DFT results

r2SCAN gives RaFe2S3 in Amm2 a formation energy per atom of -1.2 eV atom⁻¹.
r2SCAN gives monoclinic Ag2(NH3)(N5)2 in P2_1/c, No. 14 an energy offset between the first and second valence bands of 0.00 eV.
r2SCAN gives the 119Sn Mössbauer spectrum of CoSnS in Pmn21 an isomer shift (IS) at the Sn site relative to CaSnO3 or SnO2 of 2.21 mm/s, a ΔEQ(Sn) of 2.08 mm/s, an electric field gradient (EFG) Vzz at tin nuclei of -24.0 ×10²¹ V/m² and an EFG asymmetry (Sn) of 0.52.
r²SCAN+U gives rhombohedral FeNb3(PO4)6 in R3, No. 146 a formation energy per atom of -2.6 eV atom⁻¹.
r2SCAN gives orthorhombic Y3Zn2Al9 in Immm, No. 71 a C11 of 152 GPa, a C12 of 56.8 GPa, a C13 of 42.0 GPa, a C22 of 134 GPa, a C23 of 60.9 GPa and a C33 of 135 GPa.
r2SCAN gives V5Rh4Pt in P4/mmm a N(EF) with SOC of 0.91 per eV per atom and a spin-orbit-corrected cohesive energy E_coh of 5.38 eV atom⁻¹.
r²SCAN+rVV10 gives monoclinic C19H12CoN4O4 in Cc, No. 9 a saturation magnetic polarisation Js of 0.088 T.
r2SCAN predicts that cubic TaNiIrAl in F-43m, No. 216 has a CIELAB lightness of 76, an a* value of 1, a b* of 11 and a C* of 11.
r2SCAN gives cubic Mn2RuAl in F-43m, No. 216 an average QTAIM charge of Mn of 0.32 e, an average QTAIM charge of Ru of -2.12 e and an average QTAIM charge of Al of 1.48 e.
r2SCAN gives tetragonal Ni5ZnGa4 in P4/mmm, No. 123 an interband ε2 at 3 eV of 7.1 and an interband ε2 at 5 eV of 8.7.
r2SCAN gives tetragonal Zr2PdPtCu2In2 in P-4m2, No. 115 an electric field gradient (EFG) Vzz at zirconium nuclei of -1.68 ×10²¹ V/m², an EFG asymmetry (Zr) of 0.95, an absolute value of the nuclear quadrupole coupling constant of zirconium of 7.13 MHz, a highest pure quadrupole resonance frequency of zirconium of 1.90 MHz, an electric field gradient (EFG) Vzz at palladium nuclei of 0.21 ×10²¹ V/m² and an EFG asymmetry (Pd) of 0.00.
r2SCAN predicts that tetragonal TaFe2B2 in I4/mmm, No. 139 has an average QTAIM charge of Ta of 1.60 e, an average QTAIM charge of Fe of 0.18 e and an average QTAIM charge of B of -0.98 e.
r2SCAN predicts that orthorhombic YZr4N6 in Cmcm, No. 63 has a bare conduction-electron plasma energy Ep of 2.82 eV, a smallest principal value of unscreened ħω_p of 1.39 eV, a lowest plasmon energy ħω_pl of 1.42 eV, an interband absorption edge of 0.51 eV, an extent of the optically clear region above the plasmon energy of 0.10 eV and a percentage of solar radiation absorbed by an opaque slab of 66 %.
r2SCAN gives cubic CeNi4Cd in F-43m, No. 216 an interband ε2 at 0.5 eV of 75, an interband ε2 at 0.75 eV of 53, an interband ε2 at 1 eV of 42, an interband ε2 at 1.25 eV of 52, an interband ε2 at 1.5 eV of 40 and an interband ε2 at 2 eV of 27.
r2SCAN gives tetragonal Pd5SnSb in P4/mmm, No. 123 a Bader volume averaged over Pd sites of 17.4 Å³, a Bader volume averaged over Sn sites of 15.9 Å³ and a Bader volume averaged over Sb sites of 18.7 Å³.
r2SCAN predicts that tetragonal Cr2Mn2Fe2GeSi in P-4m2, No. 115 has a bulk modulus of 107 GPa.